{"compound": "loss of F⁻ from C2F3I on gas-phase electron attachment to leave neutral CFICF", "system": "parent molecule: trifluoroiodoethylene", "method": "B2GP-PLYP-D3(BJ)//ωB97X-D3(BJ)", "remark": "not checked against measurements", "0 K thermochemical threshold energy [eV]": 1.97}
{"compound": "loss of Cl⁻ from CFClBr on gas-phase electron attachment to leave neutral CFBr", "method": "B2GP-PLYP-D3(BJ)//ωB97X-D3(BJ)", "remark": "not checked against measurements", "0 K thermochemical threshold energy [eV]": -0.90}
{"compound": "gas-phase dipolar dissociation e⁻ + RuCl2(CO) → RuCl2⁻ + CO⁺ + e⁻", "method": "B2GP-PLYP-D3(BJ)//ωB97X-D3(BJ)", "remark": "not checked against measurements", "0 K thermochemical threshold energy [eV]": 12.73}
{"compound": "the gas-phase dissociative ionization e⁻ + InMe(acac) → InMe + acac⁺ (rearranged) + 2 e⁻", "system": "acac: acetylacetonato", "method": "ωB97M-V//ωB97X-D3(BJ)", "remark": "not checked against measurements", "0 K thermochemical threshold energy [eV]": 10.66}